DFT results

* MoP [P6₃/mmc], at 10 GPa: DFT-r2SCAN DOS near E_F (about ±0.4 eV) 0.386 states/eV per atom
* ordered Hf₀.₅Zr₀.₅SiO₄ [Cmm2], at the lattice parameters of HfZrTi₂O₈: DFT (LDA) directional harmonic mean hole mass ⟨1/m_h*⟩⁻¹ 2.597 m₀
* Be₂Ge₂Na [P4/nmm], at the lattice parameters of CaBe₂Ge₂: DFT-r2SCAN mean NN distance 2.472 Å, mean Na-site bond distance (CN = 16) 3.114 Å
* Ga2Al2Sb3As [R3m]: DFT-PBE volume 28.5 Å³ per atom
* Hf4ZrS2Se8 [P-3m1]: PET-OMAD-S+D3(BJ) (machine-learned potential) second-order elastic constant C44 24.07 GPa
* GeS, nanosheet, -1.2% in-plane uniaxial strain perpendicular to the shortest lattice vector: DFT (LDA) lowest optical phonon frequency at Γ (imaginary shown as negative) 77.64 cm⁻¹
* BaTiO3 [Amm2]: DFT-PBE formation energy per atom -3.10 eV per atom [expt.: BaTiO3 (P4mm): formation enthalpy = -1659.8 kJ/mol (298 K)]
* Mo₂NbO₁₀V [P4mm], under +1.2% shear between [001] and [100]: DFT-PBEsol total magnetic moment per atom 0.02 μ_B/atom
* Sn2GeSiO8 [Cmm2]: DFT-PBE directional harmonic mean hole mass ⟨1/m_h*⟩⁻¹ 1.635 m₀
* Hf₄N₅Sc [I4/m]: DFT-PBEsol calculated electronic band gap 0.00 eV
* Ta2N [P-31m], +2.4% uniaxial strain along [0001], other dimensions held: PET-OMat-S (machine-learned potential) strain energy E_s 9.933 meV per atom, σ (uniaxial, tension positive) 9.680 GPa
* LaO₆RuSr₂ [R-3]: MACE-MPA-0 (machine-learned potential) VRH shear modulus G 35.24 GPa, Hill-averaged Young's modulus 95.93 GPa, second-order elastic constant C11 197.9 GPa, second-order elastic constant C12 97.97 GPa, second-order elastic constant C13 73.98 GPa, second-order elastic constant C33 160.0 GPa